First-principles data

Formula; Space group; Case; Functional; Remark; Result
alpha-quartz SiO₂; -; point defect Pt_Si, most favourable atomic arrangement for each defect charge; HSEsol; "the supercell may bias an open shell's anisotropy; not checked against measurements"; "slope of the formation energy with tensile biaxial strain in the (001) plane (charge 0) -67 meV/%; slope of the formation energy with tensile strain under uniaxial stress along [100] (charge 0, minimum over orientations) -46 meV/%; slope of the formation energy with tensile strain under uniaxial stress along [100] (charge 0, maximum over orientations) -3 meV/%"
anatase (TiO₂); -; point defect Co_Ti, most favourable atomic arrangement for each defect charge; DD-r2SCAN; "the supercell may bias an open shell's anisotropy; not checked against measurements"; "slope of the formation energy with tensile biaxial strain in the (001) plane (charge -1, Fermi level at the valence band top) -54 meV/%; slope of the formation energy with tensile strain under uniaxial stress along [100] (charge -1, Fermi level at the valence band top, minimum over orientations) -37 meV/%; slope of the formation energy with tensile strain under uniaxial stress along [100] (charge -1, Fermi level at the valence band top, maximum over orientations) -7 meV/%"
monoclinic HfO2; P21/c; N on O's site next to Ti on Hf's site, in its lowest form at each charge; r2SCAN meta-GGA; "the supercell may bias an open shell's anisotropy; not checked against measurements"; "slope of the formation energy with tensile biaxial strain in the (001) plane (charge +2, Fermi level at the valence band top) 86 meV/%; slope of the formation energy with tensile strain under uniaxial stress along [100] (charge +2, Fermi level at the valence band top) 52 meV/%"
MgO; Fm-3m; Na on Mg's site next to a vacancy of Mg, in its lowest form at each charge; DD-r2SCAN; "the supercell may bias an open shell's anisotropy; not checked against measurements"; "slope of the formation energy with tensile biaxial strain in the (001) plane (charge 0, minimum over orientations) -148 meV/%; slope of the formation energy with tensile biaxial strain in the (001) plane (charge 0, maximum over orientations) -103 meV/%; slope of the formation energy with tensile strain under uniaxial stress along [110] (charge 0, minimum over orientations) -67 meV/%; slope of the formation energy with tensile strain under uniaxial stress along [110] (charge 0, maximum over orientations) -35 meV/%"
zircon-type ZrSiO₄; -; point defect La_Zr, most favourable atomic arrangement for each defect charge; HSEsol; "the supercell may bias an open shell's anisotropy; not checked against measurements"; "slope of the formation energy with tensile biaxial strain in the (001) plane (charge +1, Fermi level at the valence band top) -310 meV/%; slope of the formation energy with tensile strain under uniaxial stress along [100] (charge +1, Fermi level at the valence band top, minimum over orientations) -151 meV/%; slope of the formation energy with tensile strain under uniaxial stress along [100] (charge +1, Fermi level at the valence band top, maximum over orientations) -142 meV/%"
rutile SnO₂; -; Hᵢ–V_Sn center, most favourable atomic arrangement for each defect charge; r2SCAN meta-GGA; "the supercell may bias an open shell's anisotropy; not checked against measurements"; "slope of the formation energy with tensile biaxial strain in the (001) plane (charge -2, Fermi level at the valence band top) -158 meV/%; slope of the formation energy with tensile strain under uniaxial stress along [100] (charge -2, Fermi level at the valence band top, minimum over orientations) -43 meV/%; slope of the formation energy with tensile strain under uniaxial stress along [100] (charge -2, Fermi level at the valence band top, maximum over orientations) -20 meV/%"
ordered Hf₀.₅Zr₀.₅O₂; Pc; point defect Co_Hf, atomically ordered alloy, global-minimum geometry for each charge state q; DD-r2SCAN; "the supercell may bias an open shell's anisotropy; not checked against measurements"; "slope of the formation energy with tensile biaxial strain in the (001) plane (charge -2, Fermi level at the valence band top) -23 meV/%; slope of the formation energy with tensile strain under uniaxial stress along [100] (charge -2, Fermi level at the valence band top) 36 meV/%"
α-Al₂O₃; R3̄c; point defect Ca_Al, most favourable atomic arrangement for each defect charge; r2SCAN meta-GGA; "the supercell may bias an open shell's anisotropy; not checked against measurements"; "slope of the formation energy with tensile biaxial strain in the (001) plane (charge 0) -357 meV/%; slope of the formation energy with tensile strain under uniaxial stress along [100] (charge 0, minimum over orientations) -148 meV/%; slope of the formation energy with tensile strain under uniaxial stress along [100] (charge 0, maximum over orientations) -112 meV/%"
monoclinic ZrO₂; -; point defect Ag_Zr, most favourable atomic arrangement for each defect charge; DD-r2SCAN; "the supercell may bias an open shell's anisotropy; not checked against measurements"; "slope of the formation energy with tensile biaxial strain in the (001) plane (charge -2, Fermi level at the valence band top) -221 meV/%; slope of the formation energy with tensile strain under uniaxial stress along [100] (charge -2, Fermi level at the valence band top) -84 meV/%"
beta-Si3N4; P63/m; Pt on Si's site, in its lowest form at each charge; r2SCAN meta-GGA; "the supercell may bias an open shell's anisotropy; not checked against measurements"; "slope of the formation energy with tensile biaxial strain in the (001) plane (charge -1, Fermi level at the valence band top) -184 meV/%; slope of the formation energy with tensile strain under uniaxial stress along [100] (charge -1, Fermi level at the valence band top, minimum over orientations) -213 meV/%; slope of the formation energy with tensile strain under uniaxial stress along [100] (charge -1, Fermi level at the valence band top, maximum over orientations) 35 meV/%"
β-Ga₂O₃; -; V_O–Li_Ga center, most favourable atomic arrangement for each defect charge; r2SCAN meta-GGA; "the supercell may bias an open shell's anisotropy; not checked against measurements"; "slope of the formation energy with tensile biaxial strain in the (001) plane (charge +2, Fermi level at the valence band top) -136 meV/%; slope of the formation energy with tensile strain under uniaxial stress along [100] (charge +2, Fermi level at the valence band top) -33 meV/%"
hexagonal La₂O₃; P3̄m1; V_O–Al_La center, most favourable atomic arrangement for each defect charge; HSE06 hybrid DFT; "the supercell may bias an open shell's anisotropy; not checked against measurements"; "slope of the formation energy with tensile biaxial strain in the (001) plane (charge +1, Fermi level at the valence band top) 199 meV/%; slope of the formation energy with tensile strain under uniaxial stress along [100] (charge +1, Fermi level at the valence band top, minimum over orientations) -17 meV/%; slope of the formation energy with tensile strain under uniaxial stress along [100] (charge +1, Fermi level at the valence band top, maximum over orientations) 59 meV/%"
rhombohedral AlLaO₃; R3̄c; V_O–V_Al center, most favourable atomic arrangement for each defect charge; DD-r2SCAN; "rough, as the host's stress is far from linear; the supercell may bias an open shell's anisotropy; not checked against measurements"; "slope of the formation energy with tensile biaxial strain in the (001) plane (charge -2, Fermi level at the valence band top) -92 meV/%; slope of the formation energy with tensile strain under uniaxial stress along [100] (charge -2, Fermi level at the valence band top, minimum over orientations) -82 meV/%; slope of the formation energy with tensile strain under uniaxial stress along [100] (charge -2, Fermi level at the valence band top, maximum over orientations) 10 meV/%"
InGaZnO4; P2/m; vacancy of In next to a vacancy of O, with its cations ordered, in its lowest form at each charge; DD-r2SCAN; "the supercell may bias an open shell's anisotropy; not checked against measurements"; "slope of the formation energy with tensile biaxial strain in the (001) plane (charge 0) 60 meV/%; slope of the formation energy with tensile strain under uniaxial stress along [100] (charge 0) 60 meV/%"
HfSiO4; I41/amd; La on Hf's site, in its lowest form at each charge; DD-r2SCAN; "the supercell may bias an open shell's anisotropy; not checked against measurements"; "slope of the formation energy with tensile biaxial strain in the (001) plane (charge +1, Fermi level at the valence band top) -309 meV/%; slope of the formation energy with tensile strain under uniaxial stress along [100] (charge +1, Fermi level at the valence band top, minimum over orientations) -149 meV/%; slope of the formation energy with tensile strain under uniaxial stress along [100] (charge +1, Fermi level at the valence band top, maximum over orientations) -143 meV/%"
bixbyite In₂O₃; -; point defect Os_In, most favourable atomic arrangement for each defect charge; DD-r2SCAN; "the supercell may bias an open shell's anisotropy; not checked against measurements"; "slope of the formation energy with tensile biaxial strain in the (001) plane (charge +2, Fermi level at the valence band top) 36 meV/%; slope of the formation energy with tensile strain under uniaxial stress along [110] (charge +2, Fermi level at the valence band top, minimum over orientations) -3 meV/%; slope of the formation energy with tensile strain under uniaxial stress along [110] (charge +2, Fermi level at the valence band top, maximum over orientations) 28 meV/%"
cubic yttrium(III) oxide; Ia-3, cubic; substitutional Mn on the Y site, in its lowest form at each charge; r2SCAN meta-GGA; "the supercell may bias an open shell's anisotropy; not checked against measurements"; "slope of the formation energy with tensile biaxial strain in the (001) plane (charge 0, minimum over orientations) 50 meV/%; slope of the formation energy with tensile biaxial strain in the (001) plane (charge 0, maximum over orientations) 141 meV/%; slope of the formation energy with tensile strain under uniaxial stress along [110] (charge 0, minimum over orientations) 8 meV/%; slope of the formation energy with tensile strain under uniaxial stress along [110] (charge 0, maximum over orientations) 105 meV/%"
CaF2; Fm-3m; vacancy of Ca, in its lowest form at each charge; HSE06 hybrid DFT; not checked against measurements; "slope of the formation energy with tensile biaxial strain in the (001) plane (charge -2, Fermi level at the valence band top) -144 meV/%; slope of the formation energy with tensile strain under uniaxial stress along [110] (charge -2, Fermi level at the valence band top) -37 meV/%"
hexagonal GeO₂; -; point defect Al_Ge, most favourable atomic arrangement for each defect charge; DD-r2SCAN; "the supercell may bias an open shell's anisotropy; not checked against measurements"; "slope of the formation energy with tensile biaxial strain in the (001) plane (charge 0) -20 meV/%; slope of the formation energy with tensile strain under uniaxial stress along [100] (charge 0, minimum over orientations) -16 meV/%; slope of the formation energy with tensile strain under uniaxial stress along [100] (charge 0, maximum over orientations) 5 meV/%"